| Formula | Space group | Method | Result |
|---|---|---|---|
| NiNdSi₂ | Cmcm | r²SCAN | ρ 6.27 g cm⁻³; decomposition energy ΔE_d (compound minus competing phases) -32 meV atom⁻¹; D(E_F) 0.40 per eV per atom |
| sulvanite-type VCu₃Te₄ | P4̄3m | r2SCAN+rVV10 | ρ 6.25 g cm⁻³; decomposition energy ΔE_d (compound minus competing phases) -28 meV atom⁻¹; cohesive energy (E_coh) 3.69 eV/atom |
| NbSiAs | P4/nmm | r2SCAN+rVV10 | ρ 6.74 g cm⁻³; decomposition energy ΔE_d (compound minus competing phases) -74 meV atom⁻¹; cohesive energy (E_coh) 5.56 eV/atom; D(E_F) 0.18 per eV per atom |
| ThBi₂O₄Se | P4/mmm | r2SCAN+D4 | ρ 9.61 g cm⁻³; decomposition energy ΔE_d (compound minus competing phases) 35 meV atom⁻¹ |